First-principles data

DFT (PBEsol) predicts that Y2PtZn (No. 123) (biaxially strained by +1% in the (001) plane, cell otherwise fixed) has a minimum optical phonon frequency ω_min at the Γ point (imaginary modes negative) of 81.75 cm⁻¹.

DFT (PBEsol) gives YInSc2O6 (R32) a lattice constant a of 5.556 angstrom, a lattice parameter c of 13.72 angstrom, a mass per unit volume of 5.294 g/cc, a ⟨d_NN⟩ of 2.067 angstrom, a distance from yttrium to the closest atom in its first coordination shell of 2.141 angstrom and a maximum first-shell Y–neighbour separation r_max of 2.141 angstrom.

PBE+D3(BJ) predicts that MoSTe (R3m) has an E_f of -0.59 eV per atom.

SCAN gives Ca2TiSnO6 (P4/mmm) (remark: doubtful) a CBM effective mass of 0.69 m0.